Crystal	Case	Functional	Remark	C 1s binding energy shift relative to C bonded to 3 H and C in gas-phase GaEt3 [eV]	Initial-state part of the C 1s shift (relative to C bonded to 3 H and C in gaseous GaEt3) [eV]	Final-state (screening) component of the C 1s core-level shift relative to C bonded to 3 H and one C neighbour in gaseous triethylgallium [eV]
Si0.5Ge0.5(100)-(2×1):Cl with one Cl per dimer atom	C atom (in C2H5; bonded to 3 H and C) of reacted GaEt3 (split into C4H10ClGa (with Cl from the slab, on Cl) and C2H5 (on Ge)), 0.82 nm⁻² coverage	r2SCAN ΔSCF on r2SCAN+rVV10 geometries	not checked against measurements; one random arrangement of the alloy; other products may be lower	-0.55	1.09	-1.64